Simulation summary

compound & space group & method & atomic volume [Å^3/atom] \\
\hline
TaMnGe (tantalum manganese germanide) & P-62m & DFT (r2SCAN) & 15.0 \\
intermetallic VPd4Au3 & I4/mmm & DFT (r2SCAN) & 15.8 \\